[a learned potential (on structures that it relaxed and DFT didn't)] CuGeAsTe (R3m), ion: H, by: interstitial, directions: 1: hydrogen interstitial migration energy along the most favorable pathway (machine-learning potential) = 0.47 eV
[a learned potential (on structures that it relaxed and DFT didn't)] Mg₃TiO₈B₂ (Pmc2₁), ion: H, by: interstitial, directions: 1: hydrogen interstitial migration energy along the most favorable pathway (machine-learning potential) = 0.13 eV